Simulation summary

PBE gives the (110) surface of MoCrAl in I4mm (6.6 Å film) (remark: doubtful) a surface energy of 2.1 J/m².
PBE+D3(BJ) gives the (100) surface plane of AgAl3 in C2/m (slab thickness = 9.6 Å) (remark: doubtful: it includes the strain energy of another functional's geometry) a surface energy of 1.0 J/m².
PBE gives the (001) surface of orthorhombic NiGe in Pnma (11.5 Å film) (remark: doubtful: it includes the strain energy of another functional's geometry) a surface energy of 1.4 J/m².
PET-OMat-S (machine-learned potential) gives the (010) surface plane of InGaAlAs3 in Cm (slab thickness = 4.1 Å) a surface energy of 0.5 J/m².
PBEsol predicts that the (001) surface plane of η-AuSn4 in Ccce (slab thickness = 13.1 Å) has a surface energy of 0.6 J/m².
PBEsol+D3 predicts that the (11-20) surface plane of CuPt-ordered In0.5Ga0.5As (slab thickness = 4.2 Å) (remark: doubtful: it includes the strain energy of another functional's geometry) has a surface energy of 0.6 J/m².
PET-OMat-S+D3(BJ) (machine-learned potential) predicts that the (111) surface of Cu2O in Pn-3m (4.9 Å film) has a surface energy of 1.2 J/m².
PET-OMAD-S (machine-learned potential) predicts that the (010) surface plane of PtPd2Ni3Si3 in Amm2 (slab thickness = 5.3 Å) has a surface energy of 2.0 J/m².
PBEsol gives the (10-11) surface of BaTl2 in P63/mmc (8.0 Å film) a surface energy of 0.7 J/m².
r2SCAN gives the (010) surface plane of wolframite-type ScTaO4 (slab thickness = 11.3 Å) a surface energy of 1.0 J/m².
PBE gives the (010) surface plane of NiAgAl2 in C2/m (slab thickness = 7.1 Å) a surface energy of 1.3 J/m².
PET-OMat-S+D3(BJ) (machine-learned potential) predicts that the (100) surface plane of Sr2TiSnO6 in I4/m (slab thickness = 5.6 Å) has a surface energy of 1.1 J/m².